Calculated properties

DFT-PBEsol gives the band of the Zn-C stretch of CH2 bonded to C and Zn (mixed with the bend of OH bonded to Hf and Si; one mode per cell) at the reacting site after the step Hf-O-H* + ZnEt2 → Hf-O-ZnEt* + C2H6 (earlier: HfCl4 binds at O-H and loses Cl as HCl, then H2O replaces the grafted group's Cl with OH, releasing HCl (three times)) on α-cristobalite SiO2(101) with 4.9 single silanols per nm² (1.6 nm² cell) (remark: not checked against measurements; another conformer than in r2SCAN+rVV10; the product may have lower forms; less sure, as it couples to atoms that were held) an infrared intensity (per cell, field normal to the surface) of 0.9 km/mol.